MnNi₂Ga₄ in R3̄m, #166
functional: DFT (r2SCAN)
ΔHf: -0.34 eV atom⁻¹

CsHf₂Te₃Se in P2₁/m, #11
functional: r²SCAN+rVV10
density: 6.44 g cm⁻³
signed distance to the hull of all other phases (positive above): -9 meV atom⁻¹
cohesive energy of the solid: 4.70 eV atom⁻¹
total density of states (TDOS) at EF: 0.36 per eV per atom

Rb₃TlCu₂Nb₂O₂Te₆ in P2₁, #4, Sb(Te) defect
functional: the study of a defect (r²SCAN, against HSE06's band edges, with one trapped carrier's self-interaction removed)
defect formation energy at mid-gap under the most favorable growth conditions: 1.34 eV

Mg₁₅SnAs₈N₂₄ in P1, #1
functional: r²SCANh
theoretical fundamental gap including spin–orbit effects: 2.28 eV
density: 4.05 g cm⁻³
signed distance to the hull of all other phases (positive above): 67 meV atom⁻¹

Ba2WMoO8 in I-4
functional: DD-r²SCANH with spin-orbit coupling
smallest vertical gap relative to the band gap Eg, both from DD-r2SCANH: 0.07 eV

La2Co6Al27 in R-3m
functional: DFT (r2SCAN)
ΔHf: -0.36 eV atom⁻¹

Sc₅Hf₂Ta₃Os₁₀ in Immm, #71
functional: DFT (r2SCAN)
modulus of rigidity (G): 124 GPa
Young's modulus: 317 GPa

CaCdBe(SO4)F4 in I-4m2, gap: HSE06, wavelength: 589, thickness: 500
functional: r²SCAN with independent particles and HSE06's gap, at long wavelengths
index of refraction n(λ → ∞) at the independent-particle level: 1.55
independent-particle birefringence Δn in the long-wavelength limit: 0.043